First-principles data

TlSe-type In0.5Ga0.5Te (under 4 GPa) was studied in vdW-DF3-opt1, where its atomic volume equals 25.9 A^3/atom.
NbV3Fe4Sb4 (P-43m) was studied in DFT (r2SCAN), where its crystallographic density Dx equals 8.135 g cm⁻³, its average nearest-neighbor distance equals 2.503 Å, its cell length a equals 5.801 Å, its average nearest-neighbor distance around Nb (CN = 4) equals 2.538 Å and its average nearest-neighbor distance around V (CN = 4) equals 2.503 Å.
Within hybrid DFT (HSE06), LuMo5 (P4/mmm) (+0.5% strain applied along the [100] axis) is found to have a computed E_gap of 0.00 eV.
Within DFT (PBEsol), ordered AlAs0.25Sb0.75 (Amm2) (under 3 GPa) is found to have a lowest zone-center optical phonon frequency (negative if imaginary) of 36.95 cm-1, an average lattice thermal conductivity at 300 K of 24.07 W m⁻¹ K⁻¹ and an average κL at 300 K (isotopically pure) of 24.46 W m⁻¹ K⁻¹.